## BaTa3GaN in Cmcm
DFT-r2SCAN results
formation energy per atom: -0.58 eV per atom

## monoclinic NiPtS2 in Pm
r2SCAN+rVV10 results
cell volume per atom: 16.3 Å³/atom